r2SCAN gives VCuPd2 (P4/mmm) (remark: doubtful: the cell and its end members may not have kept one structure) a ΔE_mix vs. P4/mmm VCu₃ and P4/mmm VPd₃ of -67.25 meV per atom.